Computed values

With r²SCAN, we obtain for Li4TeSeO8 [Amm2] an enthalpy of mixing ΔH_mix from the Cmcm end members Li2SeO4 and Li2TeO4 of 6.815 meV atom⁻¹.